DFT results

V₂La₂N₅ (P1, #1)
functional: r2SCAN
shortest V–N bond length: 1.71 Å
shortest La–N bond length: 2.46 Å

NpLa₂Rb₂S₆ (C2/m, #12)
functional: r²SCAN+rVV10
shortest Np–S bond length: 2.70 Å
shortest La–S bond length: 2.88 Å
shortest Rb–S bond length: 3.35 Å

UBi₂Rb₂S₆ (C2/m, #12)
functional: r²SCAN+rVV10
shortest U–S bond length: 2.71 Å
shortest Bi–S bond length: 2.81 Å
shortest Rb–S bond length: 3.33 Å

Pt₄Pd₅Ge₄ (I4/m, #87)
functional: r2SCAN
shortest Pt–Ge bond length: 2.49 Å
shortest Pd–Ge bond length: 2.54 Å

Mo₇Tl₂O₂₂ (C2/c, #15)
functional: r2SCAN
shortest Mo–O bond length: 1.70 Å
shortest Tl–O bond length: 2.71 Å

La2ScPt4Sn3 (P-4m2)
functional: r2SCAN
shortest Pt–Sn bond length: 2.60 Å
shortest Sc–Pt bond length: 2.71 Å
shortest La–Pt bond length: 3.42 Å

Sn₂Hg₂Sr (C2/m, #12)
functional: r2SCAN
shortest Hg–Sn bond length: 2.85 Å
shortest Sr–Hg bond length: 3.49 Å

Zr₃PS₃ (I4₁32, #214)
functional: r2SCAN
shortest Zr–P bond length: 2.55 Å
shortest Zr–S bond length: 2.62 Å